Calculated properties

## GaN, phosphorus-arsenic pair (P$_{N}$–As$_{N}$)
HSE06 hybrid DFT results
remark: shallow levels aren't counted
q$_{max}$ (most positive stable charge): 2 e
minimum stable charge: 0 e

## Ru$_{2}$NbIn in No. 225, (100) surface plane, NbIn-terminated, with 2 Ru beneath
r2SCAN meta-GGA results
work function: 4.06 eV

## Zr$_{3}$P in No. 86
r2SCAN meta-GGA results
ΔH$_{f}$: -0.94 eV per atom

## In$_{6}$S$_{7}$ in No. 11, self-trapped hole polaron
r2SCAN meta-GGA results
remark: no self-trapped carrier was found
self-trapping energy: 0.00 eV

## Ta$_{2.5}$V$_{2.5}$Ge$_{3}$ in No. 140, random solid solution
r2SCAN meta-GGA results
enthalpy of mixing: 28.2 meV atom⁻¹
regular-solution interaction parameter: 0.180 eV per shared site
net spin magnetic moment per atom: 0.00 μB/atom
volumetric mass density: 10.87 g cm⁻³
excess volume relative to Vegard's law: 0.8 %

## tetradymite-type Sb$_{2}$Te$_{2}$Se, (01$\bar{1}$11) surface plane, Te-terminated, with Sb beneath, from the bulk band edges
HSE06 hybrid DFT results
E$_{vac}$ − E$_{CBM}$: 4.27 eV

## Zr6MnTe2 in P-62m, (11-20) surface, ending in Zr over 2 Zr and MnTe2
r2SCAN meta-GGA results
work function: 3.46 eV

## Ga0.5Sc0.5TaO4 in P2/c, random alloy
HSE06 hybrid DFT results
band gap from the valence band maximum to the conduction band edge near k = (0.12, 0, 0.36): 5.51 eV
band gap from the valence band maximum to the conduction band edge near k = (0.29, 0.49, 0.35): 5.77 eV
band gap from the valence band maximum to the conduction band edge near k = (0.05, 0.5, 0.34): 5.80 eV
band gap from the valence band maximum to the conduction band edge near k = (0.36, 0, −0.39): 5.86 eV
band gap from the valence band maximum to the conduction band edge near k = (0.3, 0, 0.18): 5.95 eV